r2SCAN+rVV10 on r2SCAN geometries run on Cs atom inserted into amorphous La2O3, electron chemical potential at midgap (remark: not checked against measurements; a learned potential made the glass) finished: most stable charge state = 1 e